Computed values

* Al2In4PAs5 in P1: HSE06 density 4.908 g/cm3, nearest-neighbor distance averaged over all atoms 2.485 Å, lattice parameter a 7.223 Å, b lattice parameter 7.234 Å, c-axis lattice parameter 8.029 Å, mean bond length at the In site for 4-fold coordination 2.618 Å
* Hf$_{3}$RhPd$_{2}$Al$_{3}$, (10$\bar{1}$0) thin film, about 12 Å thick (on the ordered crystal's own axes), with Pt for the outermost Pd: HISS average DOS within approximately ±0.2 eV of the Fermi level 0.475 states/eV per atom
* Au$_{3}$O$_{4}$ in P2$_{1}$/c, monoclinic, Ag substitutional on Au (AgAu) (site 2 of 2), 1 in 12: MACE-MPA-0 (machine-learned potential) substitutional energy -0.27 eV
* LaAu$_{2}$Ge$_{2}$ in I4/mmm, tetragonal, Cd substitutional on Au (CdAu), 1 in 10: r²SCAN+SOC average DOS within approximately ±0.4 eV of the Fermi level 0.260 states/eV per atom
* Ba$_{2}$PbSrO$_{4}$ in Cmmm, orthorhombic: TASK (remark: doubtful) orientationally averaged effective hole mass (harmonic average) 0.968 m0
* Cd3SnAt8 in Pm: r²SCAN+rVV10 density 7.452 g/cm3, nearest-neighbor distance averaged over all atoms 3.108 Å, lattice parameter a 7.628 Å, b lattice parameter 4.388 Å, c-axis lattice parameter 14.44 Å, lattice parameter β (conventional cell) 100.1 °
* La$_{4}$SeS$_{3}$O$_{4}$ in Cm, monoclinic: SevenNet-l3i5 (machine-learned potential) shear modulus (VRH average) 33.81 GPa, polycrystalline Young's modulus (Hill) 89.35 GPa, largest normal-mode wavenumber at the simulation cell's Brillouin-zone center 474.6 cm⁻¹, energy of mixing ΔE$_{mix}$ (reference states: LaSO and LaSeO, both in space group Cmce) 4.165 meV/atom, ν$_{VRH}$ 0.321, polycrystalline P-wave velocity 4.830 km/s
* In$_{2}$S$_{3}$ (indium sulfide) in I4$_{1}$md, tetragonal, Te substitutional on S (TeS) (2-fold site), 1 in 18: HSE06 calculated largest E$_{g}$ near the Fermi energy 2.438 eV, calculated E$_{gap}$ (HOMO-LUMO) 2.438 eV; vs experiment: undoped In2S3 (β, I41/amd): band gap 2.0 eV (direct)
* HfRhCoGa in F$\bar{4}$3m, cubic: PBEsol (remark: without LO-TO splitting) ω$_{max}$(Γ) 194 cm⁻¹
* Ca$_{4}$Co$_{3}$NiO$_{4}$ in Fmmm, orthorhombic: MACE-MPA-0 (machine-learned potential) shear modulus (VRH average) 35.45 GPa, polycrystalline Young's modulus (Hill) 92.58 GPa, largest normal-mode wavenumber at the simulation cell's Brillouin-zone center 633.0 cm⁻¹, energy of mixing ΔE$_{mix}$ (reference states: CaNiO and CaCoO, both in space group P42/mmc) -5.242 meV/atom, ν$_{VRH}$ 0.306, polycrystalline P-wave velocity 5.611 km/s
* HfZr4C2N3 in I4mm, Ta substituting for Zr (site 3 of 4), 1 in 20: PBEsol average DOS within approximately ±0.4 eV of the Fermi level 0.272 states/eV per atom
* YScAl2N4 in C2/m, neutral N vacancy (next to 3 Al, 2 Sc and 1 Y), 32-atom cell, from the pure elements: r2SCAN E$_{f}$ 4.19 eV
* MgLa$_{2}$Al in Fm$\bar{3}$m, cubic: r²SCAN+SOC formation energy per atom -0.28 eV/atom
* (10$\bar{1}$0) Ba$_{2}$LaAg$_{6}$ surface in P6/mmm, hexagonal, 7.2 Å film: PBEsol (remark: doubtful) average DOS within approximately ±0.2 eV of the Fermi level 0.704 states/eV per atom
* (11$\bar{2}$0) Mg$_{2}$Zn$_{3}$S$_{4}$Te surface in R3m, rhombohedral, 5.9 Å film: HSE12+SOC calculated lowest direct band-gap energy E$_{dir}$ 3.377 eV
* (100) La$_{2}$PdZn surface in P2$_{1}$/m, monoclinic, 11.1 Å film: r2SCAN E$_{vac}$ − E$_{F}$ 2.65 eV
* Hf$_{5}$Zr$_{2}$C$_{3}$N$_{4}$ in Cm, monoclinic, O substitutional on N (ON) (site 3 of 4), 1 in 12: r2SCAN average DOS within approximately ±0.4 eV of the Fermi level 0.237 states/eV per atom
* InGa3Se4, Si substituting for Ga (site 1 of 3) in a sheet, 5.56% Si: r2SCAN (remark: doubtful) E$_{vac}$ − E$_{F}$ 3.79 eV
* Mn$_{2}$CoO$_{6}$ in P$\bar{3}$1m, trigonal, nanosheet, 1 layer: r²SCAN+D3(BJ) electron affinity 7.62 eV
* (010) Au$_{4}$CuGa surface in Cmmm, orthorhombic, 5.4 Å film: HSE06 average DOS within approximately ±0.2 eV of the Fermi level 0.250 states/eV per atom
* Ca3MgIn in Cmcm, (001) surface, 8.2 Å film: LDA average DOS within approximately ±0.2 eV of the Fermi level 0.778 states/eV per atom
* HfSeTe in Cm, monoclinic, Sb substitutional on Te (SbTe) (site 4 of 5), 1 in 10: LDA average DOS within approximately ±0.4 eV of the Fermi level 0.249 states/eV per atom
* AgCrTiS$_{4}$ in I2$_{1}$2$_{1}$2$_{1}$, orthorhombic, As substitutional on S (AsS) (next to 1 Ag, 2 Cr and 1 Ti), 1 in 16: PBEsol lattice parameter a 7.114 Å, b lattice parameter 7.298 Å, c-axis lattice parameter 9.953 Å, average nearest-neighbor distance at the 4-coordinate dopant site 2.473 Å, ΔV$_{atom}$/V$_{atom}$ 0.265 %
* Se$_{2}$S in P2$_{1}$, monoclinic, Cl substitutional on Se (ClSe) (site 2 of 2), 1 in 24: LDA (remark: doubtful: it includes the strain energy of another functional's geometry) substitutional energy 0.77 eV
* CaMgScIn in F$\bar{4}$3m, cubic, Ag substitutional on Mg (AgMg), 1 in 8: r2SCAN average DOS within approximately ±0.4 eV of the Fermi level 0.565 states/eV per atom
* In$_{3}$Ga$_{4}$PAs$_{6}$ in P1, triclinic, neutral vacant Ga site (VGa) (site 4 of 4), 28-atom cell, from the pure elements: HSE06 (remark: doubtful: it includes the strain energy of another functional's geometry) E$_{f}$ 4.20 eV
* Sr$_{2}$CuCrO$_{3}$S in P4/nmm, tetragonal: sX-LDA calculated energy gap 2.57 eV
* (110) MgSc$_{2}$Ir surface in Fm$\bar{3}$m, cubic, 9.4 Å film: BLYP average DOS within approximately ±0.2 eV of the Fermi level 0.969 states/eV per atom
* (001) VTaO$_{4}$ surface in P2$_{1}$/c, monoclinic, 5.0 Å film: HSE06 net spin moment 0.33 μ_B/atom
* (110) Heusler ScCu$_{2}$Ga surface, 6.5 Å film: PBEsol calculated energy gap 0.00 eV
* La$_{2}$ScAlO$_{6}$ in P2$_{1}$/c, monoclinic, Ca substitutional on Sc (CaSc), 1 in 4: r2SCAN (remark: doubtful: the moment doesn't fit the electron count, so bands are partly filled on this k-mesh) total spin moment per cell 0.633 μB, maximum spin magnetic moment on a single atom 0.054 μB
* SrMnF$_{6}$ in R$\bar{3}$m, rhombohedral, S substitutional on F (SF), 1 in 24: r2SCAN lattice parameter a 7.345 Å, c-axis lattice parameter 6.878 Å, ΔV$_{atom}$/V$_{atom}$ 5.569 %